{"formula": "H at an interstitial site in amorphous In-Ga-Zn oxide (In:Ga:Zn = 5:1:6 at. ratio)", "case": "mean across sites", "xc": "DD-PBE0 + transition-state theory with r²SCAN prefactors", "remark": "a learned potential made the glass; not checked against measurements; in r2SCAN it would probably ionise first at some sites", "log10 of the jump rate in Hz at 100 °C, lowest-barrier H hop between metal neighbours, charge state -1": 2.5, "log10 of the jump rate in Hz at 250 °C, lowest-barrier H hop between metal neighbours, charge state -1": 5.5, "log10 of the jump rate in Hz at 400 °C, lowest-barrier H hop between metal neighbours, charge state -1": 7.2}
{"formula": "H atom transfer from adsorbed COOH to the Si-terminated (112) surface of tetragonal MoSi2, leaving CO2*", "xc": "RPBE//rev-vdW-DF2", "E_TS − E_IS, with the adsorbed reactant as initial state [eV]": 0.17}
{"formula": "bimolecular surface step from Al(N(CH3)2)3* + TiF4* to Al(N(CH3)2)3F* + TiF3* on Al3Ti(110) terminated by Al atoms", "xc": "optB88-vdW//rev-vdW-DF2", "remark": "the same calculation in rev-vdW-DF2 missed its lab check; only an estimate, as no saddle converged", "transition-state energy relative to the separately adsorbed reactants [eV]": 1.31}
{"formula": "Ge–F bond cleavage in Ge(OH)3-F by OH⁻ in aqueous solution", "case": "extra explicit waters: 3, etchant: 1 M, mechanism: associative", "xc": "ωB97M-V/SMD//B3LYP-D4", "remark": "this method missed its lab check", "largest free energy barrier at 25 °C measured from the reactants or any preceding minimum [kJ/mol]": 25.6, "lg(k/s⁻¹) per bond from Eyring theory at 25 °C and c(etchant) = 1 mol/L": 8.3}
{"formula": "CsCl-type RuAl(110) with 7.9 Si/nm² at its interface with another CsCl-type RuAl(110)", "case": "listed in order from bottom to top, close-packed rows aligned in plane", "xc": "PBEsol + Landauer transport", "remark": "the same calculation in r2SCAN missed its lab check on sharp joins of pure metals; an idealized interface", "specific resistance [fΩ m²]": 1.64, "R̄ [%]": 69.2, "Landauer G/A [×10¹⁵ S/m²]": 0.4208}
{"formula": "the gas-phase dissociative ionization e⁻ + AlClBr2 → AlBr2⁺ + Cl + 2 e⁻", "xc": "r²SCAN-D4//ωB97X-D3(BJ)", "remark": "not checked against measurements", "thermodynamic threshold energy at 0 K [eV]": 12.47}
{"formula": "quartz (SiO2)", "sg": "P3_221", "case": "Li–C complex (Li_i–C_Si), charge 0, C1 symmetry, local vibrational mode: the 3rd highest of 3, in a phonon gap", "xc": "PBEsol at r²SCAN's lattice", "remark": "its lab check passed, but had no case like this; may lie within the host's longitudinal optical band", "ν_harm [cm-1]": 869}
{"formula": "Al-doped SiGe (F-43m, 7.3×10²⁰ cm⁻³, 3.12% of Si sites substituted)", "case": "periodically doped ordered alloy, neutral impurities, r2SCAN cell parameters from before doping, excluding SOC", "xc": "HSE06 on r²SCAN geometries", "remark": "this method missed its lab check", "optical (conductivity) effective mass of holes [m0]": 0.325, "bare plasma energy [eV]": 1.76}
{"formula": "the gas-phase ion-pair formation e⁻ + TeOF → TeO⁺ + F⁻ + e⁻", "xc": "PBE0-D3(BJ)//ωB97X-D3(BJ)", "remark": "not checked against measurements", "thermodynamic threshold energy at 0 K [eV]": 9.82}
{"formula": "rock-salt MgO", "case": "Co-for-Mg substitution (Co_Mg), BTE-RTA, T = 300 K, q = +1, n_def = 1e20 cm⁻³, carrier-phonon scattering not included", "xc": "r²SCAN + T-matrix and Boltzmann transport", "remark": "this method missed its lab check on dopants that give free carriers; the defect's scattering is probably a little low", "cut-off frequency below which phonon modes account for 50% of the lattice heat conduction [THz]": 6.1, "phonon mean free path Λ corresponding to a normalized cumulative thermal conductivity of 50% [nm]": 35}
{"formula": "yttrium- and germanium-doped Pca2_1 HfO2 with the two dopants on 12.5% and 6.25% of the cation sites respectively and 3.12% of the O sites vacant for charge compensation", "case": "no applied stress, Hf26Y4Ge2O62 quasirandom supercell (one configuration), homogeneous reversal via polar-spacer layer interchange", "xc": "HSE06 on r²SCAN+rVV10 geometries", "remark": "not checked against measurements", "polarization reversal barrier [meV per formula unit]": 35.1}
{"formula": "the gas-phase reaction GeH3(OtBu) → GeH2 + tBuOH", "xc": "CCSD(T)//PBE0-D3(BJ)", "remark": "not checked against measurements", "molar enthalpy of reaction, Δ_rH_m, at 298 K [kJ/mol]": 166.4}